First-principles data

- rhombohedral sodium actinium telluride NaAcTe$_{2}$ (space group R-3m): r2SCAN+D3(BJ) ⟨ε$_{∞}$⟩ 5.933, directionally averaged long-wavelength refractive index 2.436, signed birefringence (n$_{ε}$ − n$_{ω}$) -0.195
- Cs3Au2I (space group Immm): PET-OMat-S (machine-learned potential) E$_{f}$ -0.78 eV/atom
- hexagonal lithium tantalum selenide LiTaSe$_{2}$ (space group P-6m2): DFT-HSE06 calculated direct gap E$_{g}$,dir 1.938 eV, hole conductivity effective mass (directional harmonic mean) 0.744 m0
- orthorhombic intermetallic TaRuRhCu (space group Pmmm): DFT-PBEsol average volume per atom 13.8 Å³ per atom
- cubic intermetallic Ta$_{6}$AgSn (space group Pm-3): MS-PBEl calculated bandgap 0.00 eV
- pyrochlore Lu$_{2}$V$_{2}$O$_{7}$ (space group Fd-3m), -2.4% axial strain in the [110] direction: r2SCAN+D3(BJ) net magnetic moment μ 0.18 μB per atom [lab value: unstrained Lu2V2O7 (pyrochlore, Fd-3m): saturation moment per atom 0.169 μB (4.2 K)]
- Rb2AgAuS2 (space group P-6m2): DFT-PBEsol compression modulus 40 GPa
- MoSi2-type Ti$_{2}$Pd: DFT-PBEsol E$_{f}$ -0.46 eV/atom
- Ba2SbAsO7 (space group Imma): DFT-r2SCAN E$_{f}$ -2.11 eV/atom
- hexagonal lanthanum palladium copper germanide La$_{2}$PdCuGe$_{2}$ (space group P-6m2), +0.8% axial strain in the [1-100] direction: DFT-PBEsol calculated bandgap 0.00 eV
- KLiSeO4 (space group F-43m): DFT-HSE06 calculated bandgap 5.83 eV
- triclinic intermetallic SrAuAg (space group P-1): DFT-r2SCAN DOS within ~0.4 eV of E$_{F}$ 0.339 states/eV per atom